Calculated properties

When Mn_Mg in olivine-type Mg2GeSe4 (Wyckoff position 4a (0, 0, 0)) is calculated with r2SCAN with HSE06 band edges, the transition level above valence band (+2/+1) is 0.15 eV, the transition level below conduction band (+2/+1) is 2.28 eV, the transition level above valence band (+1/0) is 0.67 eV and the transition level below conduction band (+1/0) is 1.75 eV.

When H_i in ekanite (Ca2ThSi8O20) is calculated with r2SCAN with HSE06 band edges, the transition level above valence band (+1/-1) is 4.56 eV and the transition level below conduction band (+1/-1) is 2.23 eV.

When La on Sr's site in SrCuScS3 (Cmcm) is calculated with r2SCAN with HSE06 band edges, the transition level above valence band (+1/0) is 1.85 eV and the transition level below conduction band (+1/0) is 0.03 eV.

We ran r2SCAN with HSE06 band edges on V_Cu in Cu2TiSe3 (C2/m, #12) (crystallographic site 4i, (x, y, z) = (0.29, 0, 0.56)) and found that its transition level above valence band (0/-1) is 0.03 eV and its transition level below conduction band (0/-1) is 0.81 eV.

When F_Te in CaYCuTeSe2 (Cmcm, #63) is calculated with r2SCAN+rVV10 with HSE06 band edges (remark: further charges may be stable), the transition level above valence band (+1/-1) is 0.91 eV and the transition level below conduction band (+1/-1) is 0.55 eV.

We ran HSE06 on S on P's site in Ca5P8 (C2/m) (site 4i at 0.28 0 0.74) and found that its transition level above valence band (+1/-1) is 1.43 eV and its transition level below conduction band (+1/-1) is 0.45 eV.

When Li on Cd's site in Cd8Te7Se (F-43m) (site 16e at 0.62 0.62 0.62) is calculated with DD-RSH-CAM (remark: further charges may be stable), the transition level above valence band (+1/-1) is 0.12 eV and the transition level below conduction band (+1/-1) is 1.66 eV.

When S on N's site next to Zr on Al's site in wurtzite AlN (P63mc) is calculated with PBE0, the transition level above valence band (+2/+1) is 3.85 eV, the transition level above valence band (+1/0) is 4.75 eV and the transition level above valence band (0/-1) is 5.94 eV.

We ran HSE06 on a vanadium atom occupying a Li lattice site in Li7NbO6 (R3, #146) (at (0.01, 0.39, 0.46) on the 9b Wyckoff position) (remark: further charges may be stable; The perfect crystal gains by a distortion that a defect or a carrier set off in another calculation, so it is probably unstable at 0 K, and these numbers are for the undistorted form) and found that its transition level above valence band (+1/0) is 4.08 eV, its transition level below conduction band (+1/0) is 1.28 eV, its transition level above valence band (0/-1) is 4.77 eV and its transition level below conduction band (0/-1) is 0.59 eV.

We ran HSE06 on F on Te's site in RuTe2 (Pa-3) and found that its transition level above valence band (+1/0) is 0.74 eV and its transition level below conduction band (+1/0) is 0.00 eV.

We ran r2SCAN with HSE06 band edges on Ge_Sn in SnGeO4 (Cmmm, #65) and found that its transition level above valence band (+1/0) is 0.58 eV and its transition level below conduction band (+1/0) is 2.39 eV.

When Si_Zn in ZnSiSb2 (I-42d, #122) is calculated with HSE06, the transition level above valence band (+2/+1) is 0.69 eV, the transition level below conduction band (+2/+1) is 0.49 eV, the transition level above valence band (+1/0) is 0.74 eV and the transition level below conduction band (+1/0) is 0.44 eV.